First-principles data

a-InGaZnO4 obtained at a quenching rate of 270 K ps⁻¹, O atom (bonded to 1 In, 1 Ga and 2 Zn at 1.95 to 2.23 Å), defect-free, quenched sample 4 by HSE06 on r2SCAN geometries (remark: such values missed their lab check; a learned potential made the glass) → NQCC C_Q for ¹⁷O 2.73 MHz